Simulation summary

Sr2MgAlIn2 (space group Cm)
functional: r2SCAN+SOC
remark: doubtful: it includes the strain energy of another functional's geometry
Sr2MgIn3–Sr2MgAl3 mixing energy (Cm endmembers as reference): -6.814 meV/atom